Computed values

AuScSi in P-62m
functional: hybrid DFT (HSE06)
calculated band gap: 0.0 eV

Sr3Ba5 in Cmmm
functional: DFT (r2SCAN)
calculated band gap: 0.0 eV

VCeSrO4 in I4mm
functional: hybrid DFT (HSE06)
calculated band gap: 1.9 eV

C20H16N14Ni in P-1
functional: hybrid DFT (HSE06)
calculated band gap: 3.6 eV

C5H5N3OS in P21/c
functional: hybrid DFT (HSE06)
calculated band gap: 4.2 eV

OsAmSr2O6 in P21/c
functional: hybrid DFT (HSE06)
calculated band gap: 1.3 eV

UTeBr in Pmmn
functional: hybrid DFT (HSE06)
calculated band gap: 1.7 eV

TcNaCl5 in C2/c
functional: hybrid DFT (HSE06)
calculated band gap: 2.2 eV

Fe2Si3 in Pbcn
functional: hybrid DFT (HSE06)
calculated band gap: 1.3 eV

AlNbTi in P63/mmc
functional: DFT (r2SCAN)
calculated band gap: 0.0 eV

Ca5As4P4 in C2/m
functional: hybrid DFT (HSE06)
calculated band gap: 1.7 eV

BaSi2TeO8 in C2/m
functional: DFT (r2SCAN)
calculated band gap: 3.4 eV